First-principles data

[a thermal average over PBEsol's bands (fitted to HSE06's, with spin-orbit coupling)] tetragonal Na2PtH4 (I4/mmm): holes' conductivity mass on HSE06's bands = 3.101 mₑ